DFT results

O vacancy with one extra H atom near the interface between (001)-oriented bixbyite In₂O₃ and an amorphous Al₂O₃ overlayer, in bixbyite In₂O₃, 4.7 Å from interface 1 / HSE (remark: one site in one model; one charge is only metastable; the passivant doesn't stay bonded at the defect; its depth differs with its charge; this method missed its lab check) / transition level above valence band of bixbyite In2O3 (+3/+2): 2.83 eV